Simulation summary

## C2 Mg1 O6 Pb1 (10-14) surface [R-3, #148]
r2SCAN+rVV10 results
ionization energy: 6.46 eV